First-principles data

Task: estimate the HSE06 on r2SCAN geometries result for an O atom (bonded to 1 In, 1 Ga and 1 Zn; 3.28 Å from the defect) at interstitial H (charge -1; as H on metal; nearest metals Zn at 1.6 Å, Zn at 1.8 Å, Zn at 3.0 Å, Zn at 3.6 Å and Ga at 3.7 Å) in amorphous In-Ga-Zn oxide (In:Ga:Zn = 3:1:2) (remark: such values missed their lab check; a learned potential made the glass; usually not the lowest form at this charge; includes a lasting rearrangement of the glass).
Answer: C_Q (e²qQ/h) of ¹⁷O 5.34 MHz

Q: What does r2SCAN give for an O atom (bonded to 2 Ga and 1 Zn at 1.88 to 2.00 Å) in a-Ga-Zn-O (cation ratio Ga:Zn = 5:1) (melt-quench model no. 8, without defects) (remark: such values missed their lab check; a learned potential made the glass)?
A: The C_Q (e²qQ/h) of ¹⁷O is 5.39 MHz and the electric field gradient asymmetry parameter is 0.33.

Task: estimate the r2SCAN result for an O atom (bonded to 2 In, 1 Ga and 1 Zn; to 2 In and 1 Ga without the defect; 3.84 Å from the defect) at interstitial H (charge +1; as a hydroxyl; nearest metals Zn at 2.4 Å, In at 2.5 Å, Zn at 2.5 Å, Ga at 2.6 Å and Zn at 2.7 Å) in amorphous oxide with a metal composition of In:Ga:Zn = 3:2:1 (remark: such values missed their lab check; a learned potential made the glass).
Answer: C_Q (e²qQ/h) of ¹⁷O -1.53 MHz and electric field gradient asymmetry parameter 0.69

Task: estimate the LAK on r2SCAN geometries result for an O atom (bonded to 1 In, 1 Ga and 2 Zn; 3.12 Å from the defect) at an O vacancy (charge +2; the missing O was bonded to 1 In and 2 Zn; nearest metals Zn at 2.0 Å, In at 2.2 Å, Zn at 2.4 Å, Ga at 2.7 Å and Ga at 2.7 Å) in glassy InGaZnO4 (remark: such values missed their lab check; a learned potential made the glass).
Answer: C_Q (e²qQ/h) of ¹⁷O -2.22 MHz

Task: estimate the r2SCAN result for an O atom (bonded to 3 In; 3.18 Å from the defect) at an O vacancy holding two H (charge +2; as one H on metal and a hydroxyl; the missing O was bonded to 2 In and 2 Ga; nearest metals Ga at 2.0 Å, In at 2.3 Å, Ga at 2.3 Å, In at 3.0 Å and In at 3.3 Å) in a-In-Ga-O (cation ratio In:Ga = 1:1) (remark: such values missed their lab check; a learned potential made the glass; the sign means little, as η is near 1).
Answer: C_Q (e²qQ/h) of ¹⁷O 3.11 MHz and electric field gradient asymmetry parameter 0.95

Q: What does LAK on r2SCAN geometries give for an O atom (bonded to 4 Zn; 3.11 Å from the defect) at an O vacancy holding one H (charge -1; as H on metal; the missing O was bonded to 1 Ga and 2 Zn; nearest metals Ga at 1.8 Å, Zn at 1.9 Å, Zn at 2.5 Å, Ga at 2.9 Å and Zn at 3.4 Å) in amorphous oxide with a metal composition of In:Ga:Zn = 1:3:6 (remark: such values missed their lab check; a learned potential made the glass; it may ionize in a larger cell; metals trap two of the electrons, and in HSE06 such forms are almost never as stable as charge +1)?
A: The C_Q (e²qQ/h) of ¹⁷O is -2.21 MHz.

Task: estimate the HSE06 on r2SCAN geometries result for an O atom (bonded to 3 In and 1 Ga at 2.01 to 2.38 Å) in amorphous oxide with a metal composition of In:Ga:Zn = 10:1:1 (melt-quench model no. 7, without defects) (remark: such values missed their lab check; a learned potential made the glass).
Answer: C_Q (e²qQ/h) of ¹⁷O -2.90 MHz

Q: What does r2SCAN give for an O atom (bonded to 3 Ga; 3.59 Å from the defect) at interstitial H (charge +1; as a hydroxyl; nearest metals Ga at 2.4 Å, Zn at 2.5 Å, Ga at 3.1 Å, Ga at 3.2 Å and Ga at 3.3 Å) in amorphous In-Ga-Zn oxide (In:Ga:Zn = 1:4:1) (remark: such values missed their lab check; a learned potential made the glass; includes a lasting rearrangement of the glass)?
A: The C_Q (e²qQ/h) of ¹⁷O is 4.95 MHz and the electric field gradient asymmetry parameter is 0.29.

Q: What does r2SCAN give for an O atom (bonded to 1 Ga and 3 Zn; 3.58 Å from the defect) at an O vacancy with one H 2.4 Å away (charge -1; as H on metal; the missing O was bonded to 4 Zn; the metals nearest to the vacant site are Zn at 1.6 Å, Zn at 1.6 Å, Zn at 1.8 Å, Zn at 2.3 Å and Zn at 3.2 Å) in a-Ga-Zn-O (cation ratio Ga:Zn = 1:5) (remark: such values missed their lab check; a learned potential made the glass; the structure isn't a minimum in HSE06; it may ionize in a larger cell; metals trap two of the electrons, and in HSE06 such forms are almost never as stable as charge +1)?
A: The C_Q (e²qQ/h) of ¹⁷O is -2.55 MHz and the electric field gradient asymmetry parameter is 0.30.

Task: estimate the HSE06 on r2SCAN geometries result for an O atom (bonded to 1 In and 3 Zn; 2.58 Å from the defect) at interstitial H (charge -1; as H on metal; nearest metals Zn at 1.7 Å, Zn at 2.0 Å, In at 2.0 Å, In at 2.8 Å and Zn at 3.3 Å) in a-In-Zn-O (cation ratio In:Zn = 1:2) (remark: such values missed their lab check; a learned potential made the glass; it may ionize in a larger cell; usually not the lowest form at this charge; the sign means little, as η is near 1).
Answer: C_Q (e²qQ/h) of ¹⁷O -3.09 MHz

Q: What does HSE06 on r2SCAN geometries give for an O atom (bonded to 4 Zn at 1.95 to 2.00 Å) in a-Ga-Zn-O (cation ratio Ga:Zn = 1:2) (melt-quench model no. 5, without defects) (remark: such values missed their lab check; a learned potential made the glass)?
A: The C_Q (e²qQ/h) of ¹⁷O is -1.28 MHz.

Q: What does HSE06 on r2SCAN geometries give for an O atom (bonded to 3 Ga; 3.43 Å from the defect) at an O vacancy with one H 2.5 Å away (charge -1; as H on metal; the missing O was bonded to 2 Ga and 2 Zn; the metals nearest to the vacant site are Zn at 1.6 Å, Ga at 2.1 Å, Ga at 2.2 Å, Zn at 2.4 Å and Ga at 3.6 Å) in amorphous Ga-Zn oxide (Ga:Zn = 2:1) (remark: such values missed their lab check; a learned potential made the glass; metals trap two of the electrons)?
A: The C_Q (e²qQ/h) of ¹⁷O is 6.74 MHz.